Computed values

| crystal | symmetry | case | functional | remark | VBM depth below vacuum [eV] |
|---|---|---|---|---|---|
| GaBi | - | thin (110)-oriented layer, thickness of about 9 Å, with substitution of the outermost Bi by As | HSEsol | - | 4.85 |
| Cd3STe2(100) | I-4m2 | 6.8 Å thick film | DFT (LDA) | - | 5.52 |
| ordered Hf0.75Zr0.25Se2 | C2/m | 2D form, 1L nanosheet | PBE+D3(BJ) | - | 5.48 |
| ZrSiO4 | - | (001) film, about 13 Å thick, with Se for the outermost O | r2SCAN+D3(BJ)-ATM | - | 4.99 |
| chalcopyrite CuAlS2(110) | - | 7.6 Å thick film | HSEsol | - | 6.48 |
| 1T-HfS2 | P-3m1 | 2D form, 3L | DFT (LDA) | - | 6.48 |
| Pb4SnSe5(100) | I4/mmm | 8.6 Å thick film | DFT-PBEsol | - | 4.48 |
| Ge3H | - | 2D form, Cl-terminated in place of the outermost H | DFT (LDA) | - | 5.94 |
| YNbO4(001) | P2/c | 7.9 Å thick film | PBE0@PBE | - | 8.78 |
| In2Ga2AlAs5 | R3m | (11-20) surface, 6.3 Å film | DFT (LDA) | - | 5.23 |
| brizziite (NaSbO3) | - | (11-20) slab, 5.3 Å thick film | DFT-PBEsol | - | 6.80 |
| Bi2InSbS2Te4 | Pm | sheet, 3 layers | r2SCAN+D4 | doubtful | 4.97 |